Simulation summary

formula	space group	method	result
rhombohedral HfYN2	R-3m, no. 166	r2SCAN	bare Drude plasma energy 6.40 eV; unscreened plasma energy (minimum over polarisation directions) 6.22 eV; ħω of the lowest plasmon 2.52 eV; transparency window width above the plasmon energy 0.54 eV; plasmonic figure of merit −ε′/ε″ at 633 nm 5.0; solar absorptivity of the opaque material 27 %
monoclinic Ni2CoCe2	C2/m, no. 12	r2SCAN	electric field gradient Vzz at Co 14.9 ×10²¹ V/m²; Co quadrupolar asymmetry parameter ηQ 0.33; abs(CQ) for Co 151 MHz; highest ν_NQR(Co) 32.0 MHz; electric field gradient Vzz at Ni 13.4 ×10²¹ V/m²; Ni quadrupolar asymmetry parameter ηQ 0.09
tetragonal SnZn2Ag9	P4/mmm, no. 123	r2SCAN	electric field gradient Vzz at Zn 0.72 ×10²¹ V/m²; Zn quadrupolar asymmetry parameter ηQ 0.00; abs(CQ) for Zn 2.13 MHz; highest ν_NQR(Zn) 0.638 MHz; electric field gradient Vzz at Sn 1.19 ×10²¹ V/m²; Sn quadrupolar asymmetry parameter ηQ 0.00
orthorhombic Mo2TbKO8	Pbcn, no. 60	r2SCAN	bulk modulus B 35 GPa
monoclinic EuNaAs2O7	C2, no. 5	r2SCAN	effective mass of electrons at an angle of 24° to [101] 9.2 m0; electron effective mass along the b axis 11 m0
tetragonal CaSr4O5	I4/m, no. 87	r2SCAN	nearest-neighbour Ca–O distance 2.45 Å; nearest-neighbour Sr–O distance 2.53 Å
monoclinic Cr5AgS8	P2_1/m, no. 11	r2SCAN	ratio of bulk to shear moduli (K/G) 2.56; longitudinal wave speed cL 4.93 km s⁻¹; transverse sound velocity 2.50 km s⁻¹; average speed of sound 2.80 km s⁻¹; Debye temperature θD 317 K; lower limit of lattice thermal conductivity 0.80 W/m·K
monoclinic Pb2Cs2TeSe2	C2/m, no. 12	r2SCAN + SOC	r2SCAN+SOC band gap 0.29 eV
Ca2NiNbO6	P21/m	r2SCAN+U	ratio of bulk to shear moduli (K/G) 2.45; longitudinal wave speed cL 7.18 km s⁻¹; transverse sound velocity 3.69 km s⁻¹; average speed of sound 4.13 km s⁻¹; Debye temperature θD 546 K; lower limit of lattice thermal conductivity 1.6 W/m·K
trigonal DyCaKCl6	P-31c, no. 163	r2SCAN+rVV10	formation energy per atom -2.66 eV per atom
orthorhombic MoScGe	Pnma, no. 62	r2SCAN	⟨V_Bader⟩(Sc) 11.2 Å3; ⟨V_Bader⟩(Mo) 19.4 Å3; ⟨V_Bader⟩(Ge) 21.8 Å3
rhombohedral Ga4RhNi3	R3, no. 146	r2SCAN	real part of the dielectric constant at a wavelength of 633 nm 2.7; imaginary part of the dielectric constant at a wavelength of 633 nm 19
orthorhombic Ag3Sb	Pmm2, no. 25	r2SCAN	imaginary part of the interband dielectric function at 3 eV 11; imaginary part of the interband dielectric function at 5 eV 5.2
monoclinic YSr2Te3	C2/m, no. 12	r2SCAN+rVV10	formation energy per atom -1.84 eV per atom
orthorhombic AuCuLa2	Pmc2_1, no. 26	r2SCAN	spectral width of the indefinite-permittivity range 0.00 eV; ⟨ε2^inter⟩ (800–2500 nm) 48
orthorhombic Ir2SrBa	Amm2, no. 38	r2SCAN	electric field gradient Vzz at Ba 3.80 ×10²¹ V/m²; Ba quadrupolar asymmetry parameter ηQ 0.11; abs(CQ) for Ba 21.7 MHz; highest ν_NQR(Ba) 10.9 MHz; electric field gradient Vzz at Sr 4.16 ×10²¹ V/m²; Sr quadrupolar asymmetry parameter ηQ 0.66
monoclinic Zn6Au2Ti	C2/m, no. 12	r2SCAN	spectral width of the indefinite-permittivity range 0.00 eV; ⟨ε2^inter⟩ (800–2500 nm) 45
PtBi3Te	P21/m	r2SCAN+rVV10	bare Drude plasma energy 3.07 eV; unscreened plasma energy (minimum over polarisation directions) 2.08 eV; ħω of the lowest plasmon 15.64 eV; plasmonic figure of merit −ε′/ε″ at 633 nm 0.11; solar absorptivity of the opaque material 38 %; visible light transmittance of a 10 nm film 16 %
triclinic Tl2K4S5	P-1, no. 2	r2SCAN+rVV10	K 3p PDOS per atom integrated over occupied states 6.0; occupied K 3p band center relative to the valence band maximum -13.06 eV; Tl 6s PDOS per atom integrated over occupied states 1.2; occupied Tl 6s band center relative to the valence band maximum -6.20 eV; Tl 6p PDOS per atom integrated over occupied states 1.6; S 3p PDOS per atom integrated over occupied states 4.9
TlNiBr3	Pnma	r2SCAN+U+rVV10	⟨V_Bader⟩(Tl) 28.8 Å3; ⟨V_Bader⟩(Ni) 11.3 Å3; ⟨V_Bader⟩(Br) 30.5 Å3
monoclinic C8H14	P2_1/c, no. 14	r2SCAN+rVV10	average Bader charge of C -0.03 e; average Bader charge of H 0.02 e
orthorhombic GaPdPr	Pnma, no. 62	r2SCAN	electric field gradient Vzz at Pd 11.9 ×10²¹ V/m²; Pd quadrupolar asymmetry parameter ηQ 0.14; abs(CQ) for Pd 190 MHz; highest ν_NQR(Pd) 56.8 MHz; electric field gradient Vzz at Ga 4.82 ×10²¹ V/m²; Ga quadrupolar asymmetry parameter ηQ 0.42
LuAgO2	P63/mmc	r2SCAN	hole effective mass mh* in the (001) plane 1.7 m0; hole effective mass along [001] 3.7 m0
CuAuAl4	P4/mmm	r2SCAN	⟨V_Bader⟩(Cu) 29.4 Å3; ⟨V_Bader⟩(Au) 37.1 Å3; ⟨V_Bader⟩(Al) 8.7 Å3